Q: What does DFT-r2SCAN give for intermetallic Sc12Ni6Al (Im-3) (remark: metallic, and in good metals electrons carry most of the heat)?
A: The K/G is 2.28, the compressional wave velocity is 5.54 km s⁻¹, the speed of sound (transverse waves) is 2.92 km s⁻¹, the average sound speed v_avg is 3.26 km s⁻¹, the Θ_D is 363 K and the κ_L,min is 0.89 W/(m·K).

Task: estimate the DFT-r2SCAN result for ordered ScIn1.5Al0.5 (Cmmm) (remark: metallic, and in good metals electrons carry most of the heat).
Answer: K/G 1.56, compressional wave velocity 4.74 km s⁻¹, speed of sound (transverse waves) 2.79 km s⁻¹, average sound speed v_avg 3.09 km s⁻¹, Θ_D 332 K and κ_L,min 0.75 W/(m·K)

Q: What does DFT-r2SCAN give for yttrium ruthenium fluoride (YRuF6) (R-3)?
A: The K/G is 0.68, the compressional wave velocity is 2.88 km s⁻¹, the speed of sound (transverse waves) is 2.03 km s⁻¹, the average sound speed v_avg is 2.20 km s⁻¹, the Θ_D is 264 K and the κ_L,min is 0.63 W/(m·K).

Q: What does r²SCAN+rVV10 give for copper aluminum chloride (CuAlCl4) (Pna21)?
A: The K/G is 1.78, the compressional wave velocity is 3.22 km s⁻¹, the speed of sound (transverse waves) is 1.83 km s⁻¹, the average sound speed v_avg is 2.03 km s⁻¹, the Θ_D is 211 K and the κ_L,min is 0.47 W/(m·K).

Q: What does DFT-r2SCAN give for CaY2CBi (P4/mmm) (remark: metallic, and in good metals electrons carry most of the heat)?
A: The K/G is 1.31, the compressional wave velocity is 4.80 km s⁻¹, the speed of sound (transverse waves) is 2.95 km s⁻¹, the average sound speed v_avg is 3.26 km s⁻¹, the Θ_D is 335 K and the κ_L,min is 0.71 W/(m·K).

Task: estimate the DFT-r2SCAN result for gadolinium lutetium sulfide (GdLu3S6) (P21/m).
Answer: K/G 2.03, compressional wave velocity 4.50 km s⁻¹, speed of sound (transverse waves) 2.45 km s⁻¹, average sound speed v_avg 2.74 km s⁻¹, Θ_D 290 K and κ_L,min 0.66 W/(m·K)

Q: What does DFT-r2SCAN give for hafnium molybdenum arsenide (HfMoAs4) (Cm) (remark: metallic, and in good metals electrons carry most of the heat)?
A: The K/G is 1.41, the compressional wave velocity is 5.36 km s⁻¹, the speed of sound (transverse waves) is 3.23 km s⁻¹, the average sound speed v_avg is 3.58 km s⁻¹, the Θ_D is 404 K and the κ_L,min is 0.95 W/(m·K).

Q: What does DFT-r2SCAN give for scandium titanium tin carbide (Sc2TiSnC) (P4/mmm) (remark: metallic, and in good metals electrons carry most of the heat)?
A: The K/G is 1.35, the compressional wave velocity is 6.70 km s⁻¹, the speed of sound (transverse waves) is 4.09 km s⁻¹, the average sound speed v_avg is 4.52 km s⁻¹, the Θ_D is 518 K and the κ_L,min is 1.2 W/(m·K).

Q: What does DFT-r2SCAN give for lutetium scandium oxide (Lu15ScO24) (C2)?
A: The K/G is 2.19, the compressional wave velocity is 5.36 km s⁻¹, the speed of sound (transverse waves) is 2.86 km s⁻¹, the average sound speed v_avg is 3.19 km s⁻¹, the Θ_D is 396 K and the κ_L,min is 1.1 W/(m·K).

Task: estimate the r²SCAN+rVV10 result for C4H6N6O3 (C2/c).
Answer: K/G 1.78, compressional wave velocity 4.13 km s⁻¹, speed of sound (transverse waves) 2.34 km s⁻¹, average sound speed v_avg 2.61 km s⁻¹, Θ_D 370 K and κ_L,min 1.1 W/(m·K)

Q: What does DFT-r2SCAN give for intermetallic SrLa2In2 (P4/mbm) (remark: metallic, and in good metals electrons carry most of the heat)?
A: The K/G is 2.19, the compressional wave velocity is 3.40 km s⁻¹, the speed of sound (transverse waves) is 1.81 km s⁻¹, the average sound speed v_avg is 2.02 km s⁻¹, the Θ_D is 184 K and the κ_L,min is 0.36 W/(m·K).

Q: What does DFT-r2SCAN give for Ta2MnCoIr2Zn2 (P-4m2) (remark: metallic, and in good metals electrons carry most of the heat)?
A: The K/G is 2.88, the compressional wave velocity is 4.59 km s⁻¹, the speed of sound (transverse waves) is 2.23 km s⁻¹, the average sound speed v_avg is 2.51 km s⁻¹, the Θ_D is 307 K and the κ_L,min is 0.85 W/(m·K).